First-principles data

According to DD-r2SCAN, interstitial Au in monoclinic HfO2 [P21/c] (net spin 0 μB at charge +3 and 1 μB at charge +2) (remark: one charge is never the lowest (negative U); the host also self-traps holes; such values missed their lab check) has an emission width at 0 K (hole capture at charge +2) of 0.58 eV.